Computed values

Pd4S4Se3Te in P1, No. 1 / HSEsol (remark: doubtful: it includes the strain energy of another functional's geometry) / energy relative to the composition-weighted average of PdSeS and PdTeS in their Pca21 forms: -3.429 meV/atom